compound	symmetry	method	calculated band gap of a free layer [eV]
ZrAg2Br6	R-3	r²SCAN+rVV10	2.03